Simulation summary

Task: estimate the PBEsol result for Gd2Pd6In in No. 164 (-1.5% uniaxial strain along [0001]).
Answer: spin polarization ratio near the Fermi energy -2.73 %, largest single-site spin moment (m_max) 6.976 μB, strain energy 1.001 meV per atom and applied uniaxial stress (σ > 0 for tension) -1.173 GPa